{"formula": "unsupported (001) nanosheet comprising 6 cationic layers of m-HfO2 (P21/c)", "case": "2×1 cell, bare, doped with 2 Al for Hf and 1 O vacancy per 53 Å² cell, dopants in the outermost cation layer", "xc": "one-shot HSE06 on r2SCAN+rVV10 orbitals and geometries", "remark": "the same calculation in r2SCAN+rVV10 missed its lab check", "solute segregation energy E_segr from the film's mid-thickness (negative for favourable segregation) [eV per Al]": -1.060}
{"formula": "gaseous SnHF", "case": "name: fluorohydridotin", "xc": "ωB97X-D3(BJ)", "stockholder (Hirshfeld) charge on Sn [e]": 0.47, "stockholder (Hirshfeld) charge on H [e]": -0.14, "stockholder (Hirshfeld) charge on F [e]": -0.33}
{"formula": "*CH3CHCHC → *CH2CHCHC + *H on the Al/Ni-terminated NiAl(110) facet", "xc": "r2SCAN+rVV10//rev-vdW-DF2", "remark": "not checked against measurements", "reaction energy relative to isolated adsorbed species, without coadsorbate interactions [eV]": 0.39}
{"formula": "NF3 on AlN(0001) with the top Al atoms 75% NH2- and 25% NH3-covered", "case": "molecular adsorbate, areal density 1.00 nm⁻²", "xc": "ωB97M-V//r2SCAN+rVV10", "remark": "not checked against measurements; the slab has an unscreened polarization field", "adsorption energy, negative when adsorption is favourable [eV]": -0.19}
{"formula": "a 6-atom Mn cluster on α-cristobalite SiO2(101) with 4.9 single silanols per nm²", "case": "lowest form found, unreacted with the surface", "xc": "r2SCAN+rVV10", "remark": "this method missed its lab check; may include a change of the surface itself; a much lower form may have been missed; rests on an intact structure that is metastable against reacting with the surface; its magnetic state differs between methods", "binding energy per atom relative to isolated adatoms (positive = bound) [eV]": 1.08, "per-atom atomisation energy of the adsorbed cluster into gas-phase atoms, leaving the clean slab [eV]": 1.52, "energy cost of dividing into two surface-bound clusters with 4 and 2 atoms [eV]": 2.49, "energy cost of dividing into two surface-bound clusters with 3 and 3 atoms [eV]": 3.10}
{"formula": "gaseous HNCO", "case": "name: isocyanic acid", "xc": "ωB97M-V//ωB97X-D3(BJ)", "VIE [eV]": 11.68, "adiabatic ionization energy (AIE) [eV]": 11.50}
{"formula": "amorphous 2:1:2 indium-gallium-zinc oxide", "case": "O atom (bonded to 3 In and 1 Ga; 3.77 Å from the defect) at an O vacancy holding two H (charge +2; as one H on metal and a hydroxyl; the missing O was bonded to 3 In and 1 Ga; nearest metals Ga at 1.8 Å, In at 2.3 Å, In at 2.5 Å, In at 2.5 Å and Ga at 3.6 Å)", "xc": "r²SCAN", "remark": "not checked against measurements; a learned potential made the glass; without the cell's charged background, about 0.2 eV higher per unit of positive charge; with the core hole its sign may differ", "initial-state chemical shift of the O 1s binding energy from its mean in the defect-free film [eV]": 0.09, "initial-state ΔBE(O 1s) vs. the same atom without the defect [eV]": 0.10}
{"formula": "substitutional Si on the Ni site at the NiAl(110)/Ru(0001) coincidence interface", "case": "substitutional Ni site, distance to interface 0.8 Å, area per solute atom 0.93 nm², surface unit cell ratio 8:15, rotation angle 30°, Ru strain -0.2% and -2.2%", "xc": "r²SCAN", "remark": "not checked against measurements; an idealized interface, with no sites tried inside the Ru", "energy change on moving the solute from a substitutional site in bulk NiAl to the segregation site [eV]": -1.84}
{"formula": "dissociative electron capture by gaseous CHI to give CI⁻ and atomic hydrogen", "xc": "ωB97M-V//ωB97X-D3(BJ)", "remark": "not checked against measurements; a ground state's spin is unsure", "minimum energy thermochemically required for the reaction at 0 K [eV]": 1.76}
{"formula": "polar orthorhombic (Pca21) Hf0.5Zr0.5O2 with C on 6.25% of the cation sites", "case": "stress-free, one quasi-random Hf15Zr15C2O64 cell, single domain, axis 1 the long one and 3 along the polarization as counted from fluorite", "xc": "r²SCAN", "remark": "not checked against measurements", "piezoelectric coefficient e33 [C/m²]": -0.69, "piezoelectric coefficient e31 [C/m²]": -1.53, "piezoelectric coefficient e32 [C/m²]": -1.21, "piezoelectric coefficient e15 [C/m²]": -0.26, "piezoelectric coefficient e24 [C/m²]": 0.49}
{"formula": "gas-phase reaction Ga(tBu)3 + NH3 → Ga(tBu)2(NH2) + isobutane", "xc": "transition-state theory on ωB97M(2)//PBE0-D3(BJ)", "remark": "not checked against measurements; the barrier from the reactants' complex may be much higher", "log10(k′/s⁻¹), with k′ the pseudo-first-order rate constant at 100 Pa co-reactant and 200 °C": -5.2, "log10(k′/s⁻¹), with k′ the pseudo-first-order rate constant at 100 Pa co-reactant and 300 °C": -3.9, "log10(k′/s⁻¹), with k′ the pseudo-first-order rate constant at 100 Pa co-reactant and 400 °C": -2.9}
{"formula": "bixbyite In2O3", "sg": "No. 206", "case": "gallium diffusing interstitially, path: the lowest for long-range travel, charge +3", "xc": "HSE", "remark": "not checked against measurements", "migration energy [eV]": 1.15}